crystal & symmetry & system & method & a [Å] & lattice constant c [Å] & avg. dopant–NN distance (6 neighbors) [Å] & relative change in volume per atom [%] \\
\hline
magnesium orthosilicate & P$\bar{3}$m1, no. 164 & Na$_{\mathrm{Mg}}$ (site 1 of 2), 1 in 12 & r2SCAN meta-GGA & 6.030 & 4.782 & 2.371 & 3.188 \\